{"formula": "CNiRu2Y", "sg": "P4/mmm, no. 123", "xc": "DFT-r2SCAN", "magnetisation [T]": 0.18, "spin polarisation at Fermi level [%]": -56}